Relaxed structures from a DFT study of Cu substituting for Ti at the Σ5 (310)[001] symmetric tilt grain boundary in rock-salt TiN

They can include metastable forms and reference structures, such as a clean host or a free molecule. Learned potentials proposed many of the starting structures, and made any amorphous part.

A periodic cell (CuN76Ti75), relaxed in r2SCAN with the first 16 atoms held:
152
Lattice="4.2322 6.6917 0 -4.2322 6.6917 0 0 0 26.7021" pbc="T T T"
N -2.116 6.313 0.647
N 2.116 6.313 0.647
Ti 0 6.265 0.688
Ti 0 12.957 0.688
Ti -2.116 4.108 1.06
Ti 2.116 4.109 1.06
N 0 4.242 1.181
N 0 10.934 1.181
N 0 0.896 25.522
N 0 7.588 25.522
Ti -2.116 7.455 25.643
Ti 2.116 7.455 25.643
Ti 0 2.919 26.014
Ti 0 9.611 26.014
N -2.116 9.66 26.055
N 2.116 9.659 26.055
N -2.117 9.062 2.117
N 2.117 9.061 2.116
Ti -0.001 2.403 2.159
Ti -0.001 9.094 2.159
N 0 0.347 2.583
N 0 7.038 2.583
Ti -2.116 7.051 2.575
Ti 2.115 7.051 2.575
N -2.116 5.037 3.294
Ti 0 5.044 3.294
N 2.116 5.037 3.294
Ti 0 11.734 3.296
N 0 3.048 4.026
N 0 9.738 4.027
Ti -2.115 9.757 4.055
Ti 2.114 9.757 4.055
Ti 0 0.998 4.65
Ti 0 7.687 4.642
N -2.115 7.719 4.656
N 2.115 7.719 4.656
N 0 5.719 5.326
N 0 12.409 5.328
Ti -2.116 5.744 5.355
Ti 2.115 5.744 5.355
N -2.117 3.737 6.032
Ti 0 3.722 5.992
N 2.116 3.737 6.032
Ti 0 10.411 5.987
N 0 1.716 6.66
Ti -2.114 8.416 6.678
N 0 8.415 6.671
Ti 2.114 8.416 6.679
N -2.115 6.405 7.323
N 2.114 6.404 7.323
Ti 0 6.419 7.376
Ti 0 13.105 7.365
Ti -2.114 4.4 8.009
N 0 4.421 8.031
Ti 2.114 4.399 8.01
N 0 11.116 8.03
Ti -0.001 2.448 8.659
N -2.122 9.11 8.689
Ti 0 9.147 8.704
N 2.122 9.11 8.69
N 0 0.396 9.335
Ti -2.114 7.082 9.287
N 0 7.087 9.332
Ti 2.114 7.082 9.287
N -2.109 5.111 10.077
Ti 0 5.073 10.065
N 2.109 5.111 10.077
Ti 0 11.788 10.079
N 0 3.07 10.692
Ti -2.117 9.772 10.777
N 0 9.81 10.769
Ti 2.117 9.772 10.777
Ti 0.001 1.087 11.18
Ti 0 7.785 11.162
N -2.12 7.781 11.252
N 2.12 7.781 11.252
Ti -2.08 6.025 12.222
N 0 5.992 12.212
Ti 2.081 6.026 12.222
N 0 12.573 12.155
N -2.154 3.738 12.706
N 2.153 3.737 12.706
Cu 0.001 3.978 12.675
Ti 0 10.605 12.66
N -2.117 7.044 14.001
N 2.117 7.044 14.001
Ti 0 7.106 14.046
Ti 0 0.307 14.072
Ti -2.141 9.285 14.267
Ti 2.141 9.285 14.267
N 0 9.1 14.506
N -0.001 2.307 14.616
N -2.101 4.259 15.448
N 2.101 4.259 15.447
Ti 0 4.2 15.485
Ti -0.001 10.926 15.489
Ti -2.1 6.301 15.928
N 0 6.298 15.921
Ti 2.099 6.301 15.929
N 0 12.974 15.963
Ti 0 1.579 16.672
N -2.115 8.287 16.677
Ti 0 8.293 16.674
N 2.114 8.287 16.677
Ti -2.126 3.573 17.392
N 0 3.609 17.367
Ti 2.125 3.573 17.392
N 0 10.305 17.373
N -2.113 5.63 18.005
N 2.113 5.63 18.006
Ti 0 5.667 17.974
Ti 0 12.355 17.987
N 0 0.948 18.693
Ti -2.12 7.619 18.723
N 0 7.642 18.682
Ti 2.119 7.619 18.723
Ti 0 2.97 19.338
Ti 0 9.658 19.344
N -2.117 9.64 19.38
N 2.116 9.64 19.38
Ti -2.11 4.963 20.034
N 0 4.969 20.026
Ti 2.11 4.963 20.034
N 0 11.66 20.029
Ti 0 0.28 20.715
N -2.116 6.985 20.686
Ti 0 6.971 20.71
N 2.116 6.985 20.686
N 0 2.291 21.38
Ti -2.117 9.007 21.357
N 0 8.982 21.381
Ti 2.116 9.007 21.357
N -2.117 4.302 22.051
Ti 0 4.27 22.07
N 2.116 4.302 22.051
Ti 0 10.962 22.07
Ti -2.116 6.348 22.652
N 0 6.33 22.682
Ti 2.117 6.348 22.652
N 0 13.022 22.686
Ti 0 1.647 23.42
N -2.116 8.332 23.423
Ti 0 8.338 23.419
N 2.116 8.332 23.423
Ti -2.117 3.675 24.122
N 0 3.655 24.118
Ti 2.117 3.675 24.122
N 0 10.347 24.119
N -2.116 5.682 24.6
Ti 0.001 5.718 24.558
N 2.116 5.682 24.6
Ti 0 12.409 24.558

A periodic cell (CuN76Ti75), relaxed in r2SCAN with the first 16 atoms held:
152
Lattice="4.2322 6.6917 0 -4.2322 6.6917 0 0 0 26.7021" pbc="T T T"
N -2.116 6.313 0.647
N 2.116 6.313 0.647
Ti 0 6.265 0.688
Ti 0 12.957 0.688
Ti -2.116 4.108 1.06
Ti 2.116 4.109 1.06
N 0 4.242 1.181
N 0 10.934 1.181
N 0 0.896 25.522
N 0 7.588 25.522
Ti -2.116 7.455 25.643
Ti 2.116 7.455 25.643
Ti 0 2.919 26.014
Ti 0 9.611 26.014
N -2.116 9.66 26.055
N 2.116 9.659 26.055
N -2.116 9.05 2.12
N 2.116 9.05 2.12
Ti 0 2.393 2.163
Ti -0.001 9.084 2.162
N 0 0.334 2.587
Ti -2.113 7.036 2.574
N 0 7.024 2.589
Ti 2.113 7.037 2.574
N -2.115 5.02 3.296
Ti 0 5.031 3.31
N 2.115 5.02 3.296
Ti 0 11.72 3.312
N 0 3.027 4.035
N 0 9.716 4.037
Ti -2.117 9.73 4.063
Ti 2.117 9.73 4.064
Ti 0 0.977 4.649
Ti 0 7.665 4.644
N -2.116 7.693 4.668
N 2.116 7.693 4.668
N 0 5.687 5.333
N 0 12.371 5.312
Ti -2.121 5.715 5.373
Ti 2.121 5.715 5.373
N -2.115 3.701 6.045
Ti 0 3.681 6.005
N 2.115 3.701 6.045
Ti 0 10.365 6.011
N 0 1.683 6.693
Ti -2.117 8.38 6.698
N 0 8.373 6.686
Ti 2.118 8.38 6.699
N -2.118 6.364 7.346
N 2.119 6.364 7.346
Ti 0 13.044 7.312
Ti 0 6.372 7.366
Ti -2.104 4.359 8.032
N 0 4.367 8.042
Ti 2.105 4.359 8.032
N 0 11.069 8.045
N -2.119 9.056 8.715
Ti 0 9.084 8.734
N 2.119 9.056 8.715
Ti 0 2.394 8.755
N 0 0.327 9.299
Ti -2.183 7.022 9.321
N 0 7.045 9.33
Ti 2.183 7.022 9.321
N -2.116 5.052 10.098
Ti 0 5.084 10.08
N 2.117 5.052 10.098
Ti 0 11.729 10.096
N 0 3.085 10.763
Ti -2.096 9.656 10.783
N 0 9.716 10.769
Ti 2.097 9.656 10.782
N -2.066 7.689 11.234
Ti 0.001 7.658 11.208
N 2.066 7.689 11.234
Cu 0 1.052 11.312
N 0 5.796 12.176
Ti -2.116 5.928 12.2
Ti 2.117 5.927 12.199
N 0 12.43 12.275
Ti 0 3.741 12.646
N -2.113 3.678 12.711
N 2.112 3.678 12.711
Ti 0.001 10.367 12.688
Ti 0 0.354 13.961
N -2.121 7.056 13.97
Ti 0 7.106 14.014
N 2.122 7.056 13.97
Ti -2.132 9.257 14.421
Ti 2.133 9.257 14.422
N 0 2.438 14.483
N 0 9.127 14.527
N -2.114 4.332 15.448
N 2.114 4.332 15.448
Ti 0 4.31 15.499
Ti 0 10.993 15.502
Ti -2.115 6.336 15.895
Ti 2.115 6.336 15.895
N 0 6.36 15.915
N 0 13.048 15.911
Ti 0 1.659 16.602
N -2.119 8.365 16.618
Ti 0 8.357 16.613
N 2.119 8.365 16.618
Ti -2.116 3.657 17.397
N 0 3.666 17.358
Ti 2.116 3.657 17.397
N 0 10.358 17.362
N -2.116 5.696 17.989
Ti 0 5.726 17.979
N 2.116 5.696 17.99
Ti 0 12.418 17.979
N 0 1.011 18.657
Ti -2.119 7.675 18.688
N 0 7.702 18.662
Ti 2.119 7.675 18.688
Ti 0 3.017 19.325
Ti 0 9.707 19.328
N -2.116 9.69 19.365
N 2.116 9.69 19.365
Ti -2.116 5.015 20.014
N 0 5.017 20.017
Ti 2.116 5.016 20.015
N 0 11.709 20.016
Ti 0 0.324 20.701
N -2.116 7.033 20.661
Ti 0 7.015 20.702
N 2.116 7.033 20.662
Ti -2.116 9.049 21.336
Ti 2.117 9.049 21.336
N 0 2.33 21.367
N 0 9.021 21.368
N -2.116 4.338 22.039
N 2.116 4.338 22.039
Ti 0 4.306 22.053
Ti 0 10.998 22.052
Ti -2.115 6.382 22.639
Ti 2.116 6.382 22.639
N 0 6.361 22.67
N 0 13.053 22.67
Ti 0 1.675 23.403
N -2.116 8.36 23.407
Ti 0 8.366 23.402
N 2.116 8.36 23.407
Ti -2.116 3.688 24.122
N 0 3.675 24.113
Ti 2.117 3.688 24.122
N 0 10.367 24.113
Ti 0.001 5.736 24.544
Ti 0.001 12.428 24.543
N -2.116 5.701 24.585
N 2.116 5.701 24.584

A periodic cell (CuN76Ti75), relaxed in r2SCAN with the first 16 atoms held:
152
Lattice="4.2322 6.6917 0 -4.2322 6.6917 0 0 0 26.7021" pbc="T T T"
N -2.116 6.313 0.647
N 2.116 6.313 0.647
Ti 0 6.265 0.688
Ti 0 12.957 0.688
Ti -2.116 4.108 1.06
Ti 2.116 4.109 1.06
N 0 4.242 1.181
N 0 10.934 1.181
N 0 0.896 25.522
N 0 7.588 25.522
Ti -2.116 7.455 25.643
Ti 2.116 7.455 25.643
Ti 0 2.919 26.014
Ti 0 9.611 26.014
N -2.116 9.66 26.055
N 2.116 9.659 26.055
Ti -0.001 2.375 2.146
N -2.115 9.031 2.104
N 2.115 9.031 2.104
Ti -0.001 9.07 2.153
N 0 0.317 2.586
Ti -2.116 7.022 2.574
N 0 7.01 2.585
Ti 2.116 7.022 2.573
N -2.117 4.999 3.284
Ti 0 5.008 3.286
N 2.116 4.999 3.284
Ti 0 11.697 3.284
N 0 2.994 4.001
Ti -2.116 9.707 4.047
N 0 9.692 4.021
Ti 2.116 9.707 4.047
Ti 0 0.941 4.646
Ti 0 7.636 4.643
N -2.115 7.665 4.657
N 2.115 7.665 4.657
N 0 5.655 5.313
N 0 12.347 5.322
Ti -2.115 5.68 5.356
Ti 2.115 5.68 5.356
Ti 0 3.639 5.943
N -2.115 3.664 6.025
N 2.115 3.664 6.025
Ti 0 10.34 5.978
N 0 1.643 6.675
Ti -2.112 8.349 6.69
N 0 8.34 6.674
Ti 2.112 8.349 6.69
N -2.116 6.323 7.323
N 2.115 6.323 7.323
Ti 0 6.332 7.357
Ti 0 13.007 7.377
N 0 4.306 7.943
Ti -2.067 4.311 8.006
Ti 2.067 4.311 8.007
N 0 11.028 8.013
Ti 0 2.345 8.684
N -2.115 9.006 8.702
N 2.115 9.007 8.702
Ti 0 9.088 8.703
N 0 0.29 9.334
Ti -2.109 6.914 9.316
Ti 2.109 6.914 9.317
N 0 7.044 9.308
Cu -0.004 4.861 10.02
N -2.176 4.986 10.028
N 2.176 4.986 10.028
Ti 0 11.662 10.066
Ti -2.112 9.665 10.745
Ti 2.112 9.665 10.745
N 0 2.924 10.795
N 0 9.655 10.762
Ti 0.001 0.883 11.211
N -2.114 7.629 11.245
Ti 0 7.576 11.183
N 2.114 7.629 11.245
N 0 12.452 12.206
N 0 5.842 12.419
Ti -2.094 5.946 12.373
Ti 2.093 5.946 12.373
Ti 0 3.764 12.612
Ti 0 10.432 12.648
N -2.111 3.713 12.684
N 2.11 3.713 12.684
N -2.121 7.139 14.018
N 2.119 7.139 14.018
Ti -0.002 0.497 14.058
Ti -0.001 7.214 14.088
Ti -2.13 9.325 14.412
Ti 2.128 9.325 14.413
N -0.001 2.51 14.533
N -0.001 9.214 14.552
N -2.113 4.395 15.457
Ti -0.002 4.35 15.515
N 2.112 4.395 15.457
Ti -0.002 11.05 15.51
Ti -2.12 6.398 15.95
N -0.001 6.414 15.946
Ti 2.118 6.398 15.95
N -0.001 13.105 15.943
Ti -0.001 1.72 16.662
N -2.117 8.418 16.654
Ti -0.001 8.417 16.672
N 2.115 8.418 16.653
Ti -2.12 3.698 17.41
N -0.001 3.721 17.378
Ti 2.118 3.698 17.409
N -0.001 10.414 17.38
N -2.117 5.74 18.016
N 2.116 5.74 18.016
Ti 0 5.771 17.99
Ti -0.001 12.461 17.99
N -0.001 1.052 18.682
Ti -2.118 7.719 18.716
N -0.001 7.744 18.684
Ti 2.116 7.719 18.715
Ti -0.001 3.059 19.346
Ti -0.001 9.75 19.347
N -2.117 9.73 19.382
N 2.116 9.73 19.382
Ti -2.115 5.05 20.031
N -0.001 5.05 20.032
Ti 2.114 5.05 20.031
N -0.001 11.742 20.032
Ti -0.001 0.354 20.714
Ti 0 7.045 20.712
N -2.117 7.063 20.681
N 2.116 7.063 20.681
N -0.001 2.357 21.38
N -0.001 9.048 21.381
Ti -2.117 9.074 21.352
Ti 2.116 9.075 21.351
N -2.117 4.36 22.049
N 2.116 4.36 22.049
Ti -0.001 4.328 22.069
Ti -0.001 11.02 22.069
Ti -2.116 6.4 22.649
Ti 2.116 6.4 22.649
N 0 6.38 22.68
N 0 13.072 22.68
Ti 0 1.688 23.41
N -2.116 8.374 23.415
Ti 0 8.379 23.41
N 2.116 8.374 23.415
Ti -2.116 3.699 24.128
N 0 3.686 24.122
Ti 2.116 3.699 24.128
N 0 10.377 24.121
Ti 0 5.743 24.549
Ti 0 12.434 24.549
N -2.116 5.709 24.59
N 2.116 5.709 24.59

A periodic cell (CuN76Ti75), relaxed in r2SCAN with the first 16 atoms held:
152
Lattice="4.2322 6.6917 0 -4.2322 6.6917 0 0 0 26.7021" pbc="T T T"
N -2.116 6.313 0.647
N 2.116 6.313 0.647
Ti 0 6.265 0.688
Ti 0 12.957 0.688
Ti -2.116 4.108 1.06
Ti 2.116 4.109 1.06
N 0 4.242 1.181
N 0 10.934 1.181
N 0 0.896 25.522
N 0 7.588 25.522
Ti -2.116 7.455 25.643
Ti 2.116 7.455 25.643
Ti 0 2.919 26.014
Ti 0 9.611 26.014
N -2.116 9.66 26.055
N 2.116 9.659 26.055
Ti -0.001 2.38 2.143
N -2.116 9.036 2.099
N 2.116 9.038 2.101
Ti 0 9.072 2.143
N 0 0.321 2.581
Ti -2.116 7.033 2.575
N 0 7.013 2.581
Ti 2.116 7.031 2.579
N -2.116 5.003 3.276
Ti -0.001 5.009 3.277
N 2.116 5.001 3.275
Ti 0.002 11.7 3.277
N 0 3.005 4.01
Ti -2.116 9.715 4.048
N 0 9.697 4.01
Ti 2.116 9.714 4.049
Ti 0 0.95 4.632
Ti 0.001 7.641 4.632
N -2.116 7.671 4.645
N 2.116 7.672 4.647
Ti -2.116 5.688 5.341
N 0.001 5.665 5.315
Ti 2.116 5.689 5.333
N -0.001 12.357 5.315
N -2.116 3.676 6.013
Ti -0.001 3.657 5.974
N 2.116 3.672 6.003
Ti 0.002 10.349 5.974
N 0 1.657 6.667
Ti -2.116 8.341 6.663
N 0.001 8.348 6.667
Ti 2.116 8.352 6.656
N -2.116 6.341 7.317
N 2.116 6.341 7.316
Ti 0.005 6.346 7.358
Ti -0.005 13.037 7.358
Ti -2.116 4.336 7.965
N -0.002 4.342 8.01
Ti 2.116 4.306 7.957
N 0.002 11.034 8.01
Ti -0.011 2.378 8.694
N -2.116 9.019 8.684
N 2.116 9.039 8.663
Ti 0.011 9.069 8.694
N -0.004 0.321 9.324
Ti 2.117 6.945 9.342
Ti -2.115 6.976 9.315
N 0.005 7.012 9.324
N -2.116 5.012 9.999
N 2.116 4.964 9.952
Ti 0.034 5.01 10.062
Ti -0.034 11.702 10.062
N -0.003 3.002 10.755
Ti -2.115 9.712 10.76
N 0.003 9.694 10.756
Ti 2.116 9.711 10.761
Ti -0.068 0.925 11.193
Ti 0.07 7.617 11.194
N -2.116 7.657 11.235
N 2.116 7.759 11.175
N -0.059 5.778 12.106
N 0.06 12.47 12.106
Ti -2.116 5.997 12.35
Ti -0.011 3.793 12.637
Ti 0.012 10.486 12.637
N 2.116 3.567 12.718
N -2.116 3.743 12.699
Cu 2.115 5.467 13.204
N -2.116 7.086 14.003
Ti -0.049 0.456 14.063
Ti 0.047 7.147 14.063
N 2.116 7.199 14.074
Ti 2.116 9.3 14.395
N -0.007 2.463 14.544
Ti -2.117 9.249 14.46
N 0.006 9.155 14.544
Ti 0.011 4.327 15.508
N 2.116 4.343 15.5
N -2.116 4.359 15.472
Ti -0.013 11.018 15.508
Ti -2.116 6.361 15.94
N 0.002 6.386 15.949
N -0.002 13.078 15.949
Ti 2.115 6.375 15.97
Ti -0.001 1.693 16.67
N -2.116 8.386 16.654
Ti 0.001 8.384 16.671
N 2.116 8.392 16.683
Ti -2.117 3.673 17.415
N 0 3.694 17.386
Ti 2.116 3.671 17.43
N -0.001 10.386 17.386
N -2.116 5.714 18.018
Ti -0.001 5.745 17.997
N 2.116 5.715 18.028
Ti 0 12.437 17.997
N 0 1.027 18.691
Ti -2.117 7.693 18.717
N -0.001 7.719 18.691
Ti 2.116 7.697 18.729
Ti -0.001 3.034 19.355
N -2.116 9.706 19.394
Ti 0.001 9.725 19.355
N 2.116 9.709 19.39
Ti -2.116 5.029 20.037
N -0.001 5.031 20.038
Ti 2.116 5.032 20.04
N 0 11.722 20.038
Ti 0.001 0.336 20.721
N -2.116 7.045 20.685
Ti -0.002 7.028 20.721
N 2.116 7.045 20.689
N -0.001 2.341 21.388
N 0 9.032 21.388
Ti -2.116 9.059 21.357
Ti 2.116 9.059 21.358
N -2.116 4.346 22.054
Ti -0.001 4.315 22.073
N 2.116 4.345 22.056
Ti 0 11.007 22.073
Ti -2.116 6.386 22.654
N 0 6.368 22.686
Ti 2.116 6.387 22.654
N 0 13.06 22.686
Ti 0.001 1.677 23.416
N -2.116 8.363 23.422
Ti -0.001 8.369 23.416
N 2.116 8.363 23.421
Ti -2.116 3.693 24.131
N 0 3.678 24.123
Ti 2.116 3.694 24.131
N 0 10.37 24.122
N -2.116 5.701 24.596
Ti 0.001 5.736 24.554
N 2.116 5.701 24.596
Ti 0 12.427 24.554

A periodic cell (CuN76Ti75), relaxed in r2SCAN with the first 16 atoms held:
152
Lattice="4.2322 6.6917 0 -4.2322 6.6917 0 0 0 26.7021" pbc="T T T"
N -2.116 6.313 0.647
N 2.116 6.313 0.647
Ti 0 6.265 0.688
Ti 0 12.957 0.688
Ti -2.116 4.108 1.06
Ti 2.116 4.109 1.06
N 0 4.242 1.181
N 0 10.934 1.181
N 0 0.896 25.522
N 0 7.588 25.522
Ti -2.116 7.455 25.643
Ti 2.116 7.455 25.643
Ti 0 2.919 26.014
Ti 0 9.611 26.014
N -2.116 9.66 26.055
N 2.116 9.659 26.055
Ti -0.004 2.385 2.15
N -2.116 9.042 2.102
N 2.116 9.041 2.104
Ti 0.002 9.077 2.15
N -0.001 0.325 2.58
Ti -2.116 7.034 2.585
N 0.001 7.017 2.579
Ti 2.116 7.034 2.578
N -2.116 5.003 3.277
Ti 0.003 5.014 3.288
N 2.116 5.007 3.285
Ti -0.004 11.705 3.288
N 0.002 3.013 4.022
Ti -2.117 9.722 4.038
N -0.003 9.704 4.022
Ti 2.116 9.718 4.053
Ti 0.002 0.955 4.629
Ti -0.002 7.647 4.628
N -2.116 7.674 4.634
N 2.116 7.679 4.652
Ti -2.117 5.685 5.348
N 0.001 5.67 5.318
N -0.002 12.361 5.318
Ti 2.116 5.702 5.354
N -2.116 3.693 6.022
Ti 0.006 3.662 5.991
N 2.116 3.693 6.038
Ti -0.006 10.353 5.991
Ti -2.117 8.35 6.622
N 0 1.669 6.666
N -0.001 8.361 6.666
Ti 2.116 8.381 6.657
N -2.116 6.338 7.31
N 2.116 6.343 7.321
Ti 0.011 6.37 7.343
Ti -0.011 13.061 7.343
Ti -2.116 4.316 8.011
N 0.002 4.36 8.021
N -0.003 11.052 8.021
Ti 2.116 4.3 8.097
N -2.116 9.012 8.621
Ti 0.049 2.397 8.73
Ti -0.05 9.088 8.73
N 2.116 9.061 8.681
N -0.002 0.326 9.313
Ti -2.116 7.04 9.262
N 0.001 7.018 9.313
Ti 2.116 7.064 9.259
N -2.116 4.99 10.015
Ti 0.032 4.987 10.056
N 2.116 5.121 10.051
Ti -0.033 11.678 10.056
N -0.01 3.025 10.751
N 0.009 9.717 10.751
Ti 2.116 9.687 10.775
Ti -0.013 0.954 11.175
N -2.116 7.467 11.186
Ti 0.013 7.646 11.175
N 2.116 7.716 11.23
Cu -2.116 9.223 11.696
Ti 2.115 5.818 12.086
N -0.012 5.795 12.152
N 0.012 12.486 12.152
Ti -2.116 5.89 12.371
N -2.117 3.718 12.697
Ti 0.001 3.775 12.657
Ti -0.001 10.467 12.657
N 2.116 3.913 12.912
Ti -0.051 0.43 14.04
N -2.117 7.047 14.008
Ti 0.05 7.122 14.04
N 2.116 7.084 13.992
Ti -2.117 9.28 14.436
Ti 2.116 9.272 14.418
N -0.002 2.455 14.543
N 0 9.146 14.543
N -2.117 4.342 15.47
Ti -0.012 4.308 15.52
N 2.115 4.341 15.512
Ti 0.01 11 15.52
Ti 2.115 6.338 15.927
Ti -2.117 6.357 15.924
N 0.002 6.368 15.938
N -0.004 13.06 15.938
N -2.117 8.375 16.645
N 2.115 8.374 16.65
Ti -0.004 1.673 16.651
Ti 0.003 8.364 16.651
Ti -2.117 3.664 17.42
N -0.002 3.678 17.386
Ti 2.115 3.659 17.424
N 0.001 10.37 17.386
N -2.117 5.703 18.014
Ti 0.003 5.736 17.997
N 2.115 5.703 18.019
Ti -0.004 12.428 17.997
N -0.001 1.017 18.683
Ti -2.117 7.682 18.713
N -0.001 7.709 18.683
Ti 2.115 7.683 18.713
Ti -0.004 3.022 19.351
N -2.117 9.694 19.391
Ti 0.002 9.713 19.351
N 2.116 9.697 19.386
Ti -2.117 5.021 20.034
N -0.001 5.021 20.034
Ti 2.116 5.02 20.038
N 0 11.713 20.034
Ti 0 0.327 20.717
N -2.117 7.036 20.682
Ti -0.001 7.019 20.717
N 2.115 7.037 20.68
N 0 2.332 21.385
N -0.001 9.024 21.385
Ti -2.117 9.051 21.353
Ti 2.116 9.05 21.354
N -2.117 4.339 22.052
Ti -0.001 4.308 22.07
N 2.115 4.339 22.053
Ti 0 11 22.07
Ti -2.116 6.381 22.652
N 0 6.363 22.683
Ti 2.116 6.382 22.651
N -0.001 13.054 22.683
Ti 0 1.672 23.415
N -2.116 8.358 23.42
Ti -0.001 8.364 23.415
N 2.116 8.359 23.419
Ti -2.116 3.69 24.128
N -0.001 3.675 24.121
Ti 2.116 3.69 24.128
N 0 10.366 24.121
N -2.116 5.699 24.594
Ti 0.001 5.734 24.553
N 2.116 5.699 24.595
Ti 0 12.425 24.553

A slab (CuN76Ti75), relaxed in r2SCAN with the first 16 atoms held:
152
Lattice="4.2322 6.6917 0 -4.2322 6.6917 0 0 0 38.44" pbc="T T F"
N 0.003 0.915 18.042
N 0.003 7.607 18.042
Ti -2.112 7.458 18.194
Ti 2.12 7.458 18.194
Ti 0.003 2.938 18.519
Ti 0.003 9.629 18.519
N -2.112 9.674 18.563
N 2.12 9.674 18.563
Ti 0.003 6.246 19.917
N -2.112 6.303 19.872
N 2.12 6.303 19.872
Ti 0.003 12.938 19.917
Ti -2.112 4.098 20.27
Ti 2.12 4.098 20.27
N 0.003 4.231 20.405
N 0.003 10.923 20.405
N -2.113 7.201 6.503
N 2.12 7.2 6.503
Ti 0.004 0.57 6.669
Ti 0.003 7.262 6.669
N 0.003 2.412 7.159
N 0.004 9.104 7.159
Ti -2.113 9.062 7.354
Ti 2.12 9.062 7.353
N -2.113 4.345 7.852
N 2.12 4.345 7.852
Ti 0.003 4.263 7.983
Ti 0.004 10.955 7.984
Ti -2.113 6.263 8.377
Ti 2.12 6.263 8.376
N 0.004 6.373 8.446
N 0.003 13.065 8.446
Ti 0.003 1.684 9.226
N -2.113 8.384 9.197
Ti 0.004 8.375 9.226
N 2.12 8.384 9.197
N 0.003 3.707 9.876
N 0.004 10.398 9.876
Ti -2.113 3.731 9.96
Ti 2.12 3.731 9.96
N -2.113 5.727 10.499
N 2.12 5.727 10.499
Ti 0.004 5.754 10.461
Ti 0.003 12.446 10.461
N 0.003 1.024 11.226
Ti -2.113 7.7 11.182
N 0.004 7.716 11.226
Ti 2.12 7.7 11.182
Ti 0.004 3.046 11.861
N -2.113 9.719 11.891
Ti 0.004 9.738 11.861
N 2.12 9.719 11.891
Ti -2.113 5.042 12.544
N 0.003 5.045 12.532
Ti 2.12 5.042 12.544
N 0.004 11.737 12.533
Ti 0.004 0.348 13.23
Ti 0.004 7.039 13.23
N -2.113 7.064 13.181
N 2.12 7.064 13.181
N 0.003 2.361 13.887
Ti -2.112 9.079 13.856
N 0.003 9.052 13.887
Ti 2.119 9.079 13.856
Ti 0.004 4.336 14.579
N -2.113 4.368 14.557
N 2.12 4.368 14.557
Ti 0.004 11.027 14.579
Ti -2.112 6.408 15.168
N 0.004 6.386 15.193
Ti 2.119 6.408 15.168
N 0.003 13.077 15.193
Ti 0.003 1.701 15.905
N -2.113 8.387 15.916
Ti 0.003 8.393 15.905
N 2.12 8.387 15.916
Ti -2.113 3.708 16.632
N 0.004 3.7 16.632
Ti 2.12 3.708 16.632
N 0.003 10.391 16.632
N -2.113 5.725 17.108
N 2.12 5.725 17.108
Ti 0.004 5.761 17.063
Ti 0.003 12.453 17.063
N -2.113 9.033 21.325
N 2.119 9.034 21.324
Ti 0.003 2.379 21.375
Ti 0.003 9.072 21.377
N 0.003 0.32 21.809
Ti -2.114 7.022 21.805
N 0.003 7.012 21.81
Ti 2.12 7.022 21.806
N -2.114 5.003 22.516
Ti 0.003 5.009 22.522
N 2.12 5.003 22.516
Ti 0.003 11.699 22.522
N 0.003 3.008 23.244
N 0.003 9.698 23.246
Ti -2.113 9.716 23.263
Ti 2.119 9.716 23.264
Ti 0.003 0.96 23.878
Ti 0.002 7.649 23.873
N -2.112 7.676 23.876
N 2.118 7.676 23.874
Ti -2.111 5.692 24.574
N 0.003 5.674 24.55
Ti 2.117 5.692 24.574
N 0.003 12.363 24.554
Ti 0.003 3.668 25.21
Ti 0.003 10.359 25.205
N -2.112 3.681 25.258
N 2.118 3.681 25.258
N 0.002 1.656 25.879
Ti -2.105 8.348 25.896
Ti 2.111 8.347 25.892
N 0.003 8.357 25.9
N -2.112 6.337 26.548
N 2.118 6.338 26.547
Ti 0.002 6.35 26.585
Ti 0.004 13.044 26.595
N 0.003 4.333 27.222
N 0.003 11.031 27.214
Ti -2.108 4.321 27.269
Ti 2.113 4.325 27.267
Ti 0.003 2.343 27.868
N -2.114 9.042 27.946
N 2.12 9.042 27.943
Ti 0.004 9.065 27.927
Ti -2.107 7.05 28.492
Ti 2.113 7.054 28.488
N 0.003 0.322 28.563
N 0.003 7.012 28.566
Ti 0 4.942 29.243
Ti 0.003 11.679 29.221
N -2.106 5.006 29.265
N 2.111 5.011 29.262
N -0.003 2.943 29.923
N 0.001 9.71 29.983
Ti -2.164 9.614 30.108
Ti 2.172 9.63 30.147
Ti 0.003 0.929 30.438
Ti 0.005 7.633 30.427
N -2.111 7.655 30.581
N 2.117 7.66 30.582
Ti -2.034 5.686 31.113
Ti 2.05 5.697 31.102
N -0.006 5.808 31.248
N -0.004 12.444 31.272
Cu 0.16 3.884 31.825
Ti -0.012 10.634 31.777
N -2.254 3.818 31.881
N 2.238 3.813 31.897
